r2SCAN run on CaAgScF₆ in P4₂nm, #102 finished: largest shear thickness coupling k2 = 0.2 %, largest clamped film e31f = 0.08 C/m², largest harvesting figure = 0.12 GPa
r2SCAN run on NaCaBe₂(BO₃)₂F in Cc, #9 finished: largest shear thickness coupling k2 = 3.0 %, largest clamped film e31f = 0.54 C/m², largest harvesting figure = 4.0 GPa
r2SCAN run on ordered In₀.₅Ga₁.₅O₃ in Cm, #8 finished: largest shear thickness coupling k2 = 29.9 %, largest clamped film e31f = 2.28 C/m², largest harvesting figure = 28.6 GPa
r2SCAN run on LiAsSe2 in Cc finished: largest shear thickness coupling k2 = 4.2 %, largest clamped film e31f = 0.28 C/m², largest harvesting figure = 0.51 GPa
r2SCAN+rVV10 and r2SCAN run on Se₂S in C2, #5 finished: largest shear thickness coupling k2 = 44.9 %, largest clamped film e31f = 0.64 C/m², largest harvesting figure = 4.9 GPa
r2SCAN and HSE06 run on BiTiRuO₆ in P312, #149 finished: largest shear thickness coupling k2 = 2.5 %, largest clamped film e31f = 1.43 C/m², largest harvesting figure = 4.5 GPa
r2SCAN run on TaRhGe in F-43m, #216 finished: largest shear thickness coupling k2 = 0.0 %, largest clamped film e31f = 0.03 C/m², largest harvesting figure = 0 GPa
r2SCAN+rVV10 and r2SCAN run on ZnAl₄S₇ in Pmn2₁, #31 finished: largest shear thickness coupling k2 = 2.0 %, largest clamped film e31f = 0.21 C/m², largest harvesting figure = 0.84 GPa
r2SCAN+rVV10 and r2SCAN run on BaAg₂SnSe₂S₂ in C2, #5 finished: largest shear thickness coupling k2 = 1.2 %, largest clamped film e31f = 0.26 C/m², largest harvesting figure = 0.53 GPa
r2SCAN run on MgZrIrIn in F-43m finished: largest shear thickness coupling k2 = 1.6 %, largest clamped film e31f = 0.70 C/m², largest harvesting figure = 1.6 GPa
r2SCAN run on Ca₂LaSbO₆ in Pc, #7 finished: largest shear thickness coupling k2 = 0.9 %, largest clamped film e31f = 0.59 C/m², largest harvesting figure = 1.9 GPa
r2SCAN run on PtGeS in Pca2₁, #29 finished: largest shear thickness coupling k2 = 0.3 %, largest clamped film e31f = 0.29 C/m², largest harvesting figure = 0.4 GPa
r2SCAN+rVV10 and r2SCAN run on Ba₂ZnHfS₅ in Cmc2₁, #36 finished: largest shear thickness coupling k2 = 0.3 %, largest clamped film e31f = 0.19 C/m², largest harvesting figure = 0.3 GPa
PBEsol+U run on MnSnRuO₆ in P4₂nm, #102 finished: largest shear thickness coupling k2 = 0.2 %, largest clamped film e31f = 0.16 C/m², largest harvesting figure = 0.15 GPa
r2SCAN+rVV10 and r2SCAN run on SnP₂S₆ in R3, #146 finished: largest shear thickness coupling k2 = 0.4 %, largest clamped film e31f = 0.15 C/m², largest harvesting figure = 0.19 GPa
r2SCAN+rVV10 and r2SCAN run on MgCd₂Se₃ in Imm2, #44 finished: largest shear thickness coupling k2 = 3.0 %, largest clamped film e31f = 0.26 C/m², largest harvesting figure = 0.9 GPa